Calculated properties

the aqueous cleavage of the B-O bond of B(OH)2-OPO(OH)2 (a cluster model of borophosphosilicate glass) by OH⁻, 3 further explicit waters, etchant at 1 mol/L, associative path
functional: r2SCAN-D4/SMD//B3LYP-D4
remark: this method missed its lab check; the change with temperature is unreliable
log10(k_Eyring/s⁻¹) per bond at 80 °C with 1 mol/L etchant: 8.6

Si-N bond breaking by acid hydrolysis (H3O⁺ in water, Si3N4 cluster model Si(NH2)2F-NHSiH3), extra explicit waters: 6, etchant: 1 M, mechanism: associative
functional: PBE0-D3(BJ)/SMD//B3LYP-D4
remark: this method missed its lab check; the change with temperature is unreliable; probably overstates the barrier, as another protonated group would leave first; ωB97M-V's Si-N barriers are far below those from measured etch rates
log10(k_Eyring/s⁻¹) per bond at 80 °C with 1 mol/L etchant: 8.6
log10(k_Eyring/s⁻¹) per bond at 160 °C with 1 mol/L etchant: 7.9

oxidation of the Ge–H bond in the SiGe cluster model GeH2(SiH3)–H by HO2⁻ in water, extra explicit H2O: 3, etchant: 1 mol/L, mechanism: one-step oxidation
functional: ωB97M-V/C-PCM//B3LYP-D4
remark: this method missed its lab check; the change with temperature is unreliable; B3LYP-D4 and ωB97M-V disagree, so the saddle may be misplaced; probably too high, as this functional overestimates saddles with a long O-O bond; ωB97M-V's barriers for Ge and SiGe are far above those from measured etch rates
log10(k_Eyring/s⁻¹) per bond at 80 °C with 1 mol/L etchant: -9.9

Hf–O bond cleavage in Hf(OH)3-OHf(OH)3 (a cluster model of HfO2) by HBr in aqueous solution, with 3 extra waters treated explicitly, 1 mol L⁻¹ preassembled etchant, metal first coordinates the incoming group
functional: PBE0-D3(BJ)/SMD//B3LYP-D4
remark: this method missed its lab check; the change with temperature is unreliable; the metal has fewer neighbors than in many solids, so may react far more easily than its film; the metal may hold too few waters; ωB97M-V's barriers on metals are below measured ones; forms with a further bridge, which can be much lower, were left out
log₁₀(k_TST/s⁻¹) per bond (80 °C, [preassociated etchant] = 1 M): 5.5

Ge–Sn bond cleavage in GeH2(OH)-SnH3 (a cluster model of GeSn) by HF in aqueous solution, extra explicit waters: 3, etchant: 1 M, mechanism: associative
functional: PBE0-D3(BJ)/SMD//B3LYP-D4
remark: this method missed its lab check; the change with temperature is unreliable
log10(k_Eyring/s⁻¹) per bond at 80 °C with 1 mol/L etchant: -5.1

the aqueous cleavage of the Si-H bond of Si-H on the dimer of a nine-atom cage cut from Si(100) and capped with H (a cluster model of silicon) by F⁻, 3 further explicit waters, etchant at 1 mol/L, associative path
functional: PBE0-D3(BJ)/SMD//B3LYP-D4
remark: this method missed its lab check; the change with temperature is unreliable; B3LYP-D4 and ωB97M-V disagree, so the saddle may be misplaced; a lower path may exist
log10(k_Eyring/s⁻¹) per bond at 80 °C with 1 mol/L etchant: -10.6

aqueous oxidation of the Si-Si bond of SiF-Si across the dimer of a nine-atom cage cut from Si(100) and capped with H (a cluster model of silicon) by H2O2, with 3 extra water molecules treated explicitly, 1 mol L⁻¹ etchant, oxidation via a multistep mechanism
functional: ωB97M-V/C-PCM//B3LYP-D4
remark: this method missed its lab check; the change with temperature is unreliable
log10(k_Eyring/s⁻¹) per bond at 80 °C with 1 mol/L etchant: -3.1

OH⁻-induced splitting of In(OH)2(H2O)-PH2 (InP model cluster) at its In–P bond under aqueous conditions, 3 extra explicit H2O, [etchant] = 1 M, hydrolysis pathway
functional: LC-ωPBE-D3(BJ)/SMD//B3LYP-D4
remark: this method missed its lab check; the change with temperature is unreliable; the metal has fewer neighbors than in many solids, so may react far more easily than its film; the metal may hold too few waters; ωB97M-V's barriers on metals are below measured ones
log10(k_Eyring/s⁻¹) per bond at 80 °C with 1 mol/L etchant: -4.2

F⁻-mediated aqueous Si–N bond hydrolysis in the SiF3-NHSiH3 cluster model of SiN_x, extra explicit waters: 3, etchant: 1 M, mechanism: associative
functional: LC-ωPBE-D3(BJ)/SMD//B3LYP-D4
remark: this method missed its lab check; the change with temperature is unreliable; another path, with a much lower barrier, may be taken instead; ωB97M-V's Si-N barriers are far below those from measured etch rates
log10(k_Eyring/s⁻¹) per bond at 80 °C with 1 mol/L etchant: 2.2

aqueous cleavage of the Si-F bond of Si(OH)3-F by water (helped by F⁻), extra explicit waters: 3, etchant: 1 M, mechanism: associative
functional: r2SCAN-D4/SMD//B3LYP-D4
remark: this method missed its lab check; the change with temperature is unreliable
log10(k_Eyring/s⁻¹) per bond at 80 °C with 1 mol/L etchant: 4.4

aqueous-phase oxidation of the Ge-H bond in the GeH(GeH3)F-H cluster model of Ge by the HO2⁻ anion, with 3 extra water molecules treated explicitly, 1 mol L⁻¹ etchant, oxidation via a multistep mechanism
functional: ωB97M-V/C-PCM//B3LYP-D4
remark: this method missed its lab check; the change with temperature is unreliable; probably too high, as this functional overestimates saddles with a long O-O bond; ωB97M-V's barriers for Ge and SiGe are far above those from measured etch rates
log10(k_Eyring/s⁻¹) per bond at 80 °C with 1 mol/L etchant: -4.9

HF2⁻-induced Si–H bond rupture in SiH2(SiH3)-H (a molecular model of silicon) in aqueous media, extra explicit waters: 3, etchant: 1 M, mechanism: associative
functional: r2SCAN-D4/SMD//B3LYP-D4
remark: this method missed its lab check; the change with temperature is unreliable
log10(k_Eyring/s⁻¹) per bond at 80 °C with 1 mol/L etchant: 2.3

Si–Si cleavage through H3PO4-assisted water attack on SiH(SiH3)(OH)-SiH3 (a molecular model of silicon) in aqueous solution, extra explicit waters: 3, etchant: 1 M, mechanism: associative
functional: LC-ωPBE-D3(BJ)/SMD//B3LYP-D4
remark: this method missed its lab check; the change with temperature is unreliable
log10(k_Eyring/s⁻¹) per bond at 80 °C with 1 mol/L etchant: -5.9
log10(k_Eyring/s⁻¹) per bond at 160 °C with 1 mol/L etchant: -4.4

the aqueous cleavage of the Si-N bond of Si(OH)3-NHSiH3 (a cluster model of silicon nitride) by H2PO4⁻, 3 further explicit waters, etchant at 1 mol/L, associative path
functional: LC-ωPBE-D3(BJ)/SMD//B3LYP-D4
remark: this method missed its lab check; the change with temperature is unreliable; ωB97M-V's Si-N barriers are far below those from measured etch rates
log10(k_Eyring/s⁻¹) per bond at 80 °C with 1 mol/L etchant: 2.6
log10(k_Eyring/s⁻¹) per bond at 160 °C with 1 mol/L etchant: 2.6

HF2⁻-induced splitting of Si(OH)F2-OSi(OH)3 (SiO2 model cluster) at its Si–O bond under aqueous conditions, extra explicit waters: 3, etchant: 1 M, mechanism: associative
functional: r2SCAN-D4/SMD//B3LYP-D4
remark: this method missed its lab check; the change with temperature is unreliable
log10(k_Eyring/s⁻¹) per bond at 80 °C with 1 mol/L etchant: 6.0

scission of the silicon–oxygen bond in SiF3-OGe(OH)3 (a molecular model for the oxide of SiGe) by H3PO4 in water, extra explicit waters: 3, etchant: 1 M, mechanism: associative
functional: PBE0-D3(BJ)/SMD//B3LYP-D4
remark: this method missed its lab check; the change with temperature is unreliable
log10(k_Eyring/s⁻¹) per bond at 80 °C with 1 mol/L etchant: 5.6
log10(k_Eyring/s⁻¹) per bond at 160 °C with 1 mol/L etchant: 4.6